Computed values

Calculations on single hydrogen atom at an oxygen vacancy site in amorphous In-Hf-Zn oxide, cation ratio In:Hf:Zn = 3:1:2 (EF = EC, with ½O2 and ½H2 as reference states) with DFT-r2SCAN (remark: a learned potential made the glass; not checked against measurements) yield a standard deviation of the defect formation energy across sites (q = +1) of 0.26 eV.